First-principles data

Ge7Si [Cmm2], neutral Ge vacancy (site 3 of 5), 32-atom cell, Ge-rich by optB88-vdW (remark: doubtful: it includes the strain energy of another functional's geometry) => defect formation enthalpy ΔHf 1.69 eV
PX-phase lead titanate, In on the Pb site (In_Pb), substituted fraction x = 1/8 by PBEsol => net spin magnetic moment per cell 1 Bohr magnetons, highest spin magnetic moment among all atomic sites 0.756 Bohr magnetons
monoclinic TiTaGe2Si2 [C2], (100) surface plane, 8.5 Å thick film by PBEsol => workfunction 4.33 eV
orthorhombic ordered AlP0.6As0.4 [Imm2], (100) surface plane, 7.9 Å thick film by PET-MAD-S 1.6 (machine-learned potential) => E_surf 0.91 J/m2
monoclinic InGaAl4As6 [P2], S on the As site (S_As) (next to 4 Al), substituted fraction x = 1/12 by SevenNet-0 (machine-learned potential) => substitutional energy -0.49 eV
alpha-gallium oxide, (0001) surface plane, 4.5 Å thick film by PBE => E_surf 0.97 J/m2
GaAl2P2N [Imm2], (100) surface, 9.0 Å film by PBE0@PBE => EA 3.74 eV
tetragonal IrPt4 [I4/m], (001) surface plane, 5.9 Å thick film by PBE => workfunction 5.65 eV
boron arsenide, neutral vacant As site (Va_As) in a sheet, 32-atom supercell by PBEsol+D3(BJ) => EA 4.75 eV
cubic iron [Fm-3m], (110) surface plane, 12.0 Å thick film by CHGNet 0.3.0 (machine-learned potential) => E_surf 1.78 J/m2 [experimental value: Fe (phase not stated): mean surface energy = 1.95 J/m² (crystal-vapour)]
hexagonal ordered Zr0.5Ti0.5N [P-6m2], (11-20) surface plane, 6.2 Å thick film by PBE => average DOS within approximately ±0.2 eV of the Fermi level 0.557 states/eV per atom
cubic ordered HgTe0.25S0.75 [P-43m] by PBEsol => compression modulus 54 GPa